Calculated properties

## Mg3ZnO4 (P-3m1), P-3m1 order with 25% unlike pairs
rigid-ion Morse (force field) results
energy relative to the P-6m2 order: -0.567 meV/atom

## HfZrN2 (Pmmn)
PET-OMat-S (machine-learned potential) results
energy relative to the P-6m2 order: -1.272 meV/atom

## CdY$_{2}$Se$_{4}$ (P3m1, No. 156), P3m1 ordering, 25% unlike pairs
MACE-MPA-0+D3(BJ) (machine-learned potential) results
energy relative to the P-6m2 order: 84.19 meV/atom

## Mo$_{2}$SSe$_{3}$ (P$\bar{3}$m1, No. 164), P$\bar{3}$m1 ordering, 20% unlike pairs
DFT-PBE results
remark: doubtful: it includes the strain energy of another functional's geometry
energy relative to the P-6m2 order: -1.721 meV/atom

## Mo$_{2}$WN$_{3}$ (P$\bar{3}$m1, No. 164)
SCAN results
remark: doubtful: it includes the strain energy of another functional's geometry
energy relative to the P-6m2 order: -2.537 meV/atom

## GeTiO$_{4}$ (P6$_{3}$mc, No. 186)
rigid-ion Morse (force field) results
energy relative to the P-6m2 order: 0.125 meV/atom

## MoSSe (P$\bar{3}$m1, No. 164)
DFT-r2SCAN results
remark: doubtful: it includes the strain energy of another functional's geometry
energy relative to the P-6m2 order: -3.227 meV/atom

## RuAg (Ama2, No. 40)
PW91 results
remark: doubtful: it includes the strain energy of another functional's geometry
energy relative to the P-6m2 order: -4.988 meV/atom

## AlMnVC (P3m1, No. 156), P3m1 ordering, 33% unlike pairs
DFT-r2SCAN results
remark: doubtful: it includes the strain energy of another functional's geometry
energy relative to the P-6m2 order: -6.016 meV/atom

## Mo$_{3}$WN$_{4}$ (P$\bar{3}$m1, No. 164)
DFT-PBE results
remark: doubtful: it includes the strain energy of another functional's geometry
energy relative to the P-6m2 order: -49.37 meV/atom

## WSSe (P3m1)
SevenNet-l3i5+D3(BJ) (machine-learned potential) results
energy relative to the P-6m2 order: 7.793 meV/atom

## MoSeTe (P3m1, No. 156), P3m1 ordering, 14% unlike pairs
DFT-r2SCAN results
remark: doubtful: it includes the strain energy of another functional's geometry
energy relative to the P-6m2 order: -2.978 meV/atom

## RhCu (Pmma)
DFT (LDA) results
remark: doubtful: it includes the strain energy of another functional's geometry
energy relative to the P-6m2 order: 30.12 meV/atom

## GeHfO$_{4}$ (P$\bar{3}$m1, No. 164), P3m1 ordering, 25% unlike pairs
DFT-PBEsol results
energy relative to the P-6m2 order: 93.11 meV/atom

## Ga$_{2}$SeS (P$\bar{3}$m1, No. 164), P$\bar{3}$m1 ordering, 0% unlike pairs
MACE-MPA-0+D3(BJ) (machine-learned potential) results
energy relative to the P-6m2 order: -4.118 meV/atom

## InTaScC (P3m1, No. 156), P3m1 ordering, 17% unlike pairs
LAK results
remark: doubtful: it includes the strain energy of another functional's geometry
energy relative to the P-6m2 order: 41.72 meV/atom

## VMo2N3 (P63/mmc)
AM05+SOC results
remark: doubtful: it includes the strain energy of another functional's geometry
energy relative to the P-6m2 order: -13.45 meV/atom